DFT results

With DFT-r2SCAN, we obtain for Mn<sub>4</sub>Fe<sub>6</sub>Hg<sub>3</sub> [P-4m2, no. 115] a computed energy gap of 0.00 eV.